First-principles data

Compound, Symmetry, measured, Theory, Electrical resistivity at 300 K [micro-ohm cm]
211 MAX phase vanadium aluminum carbide, -, "resistivity = 25 μΩ cm (211 MAX phase, 300 K)", DFT (r2SCAN), 19.0
MnPd2Au, P4/mmm, -, DFT (PBEsol), 3.7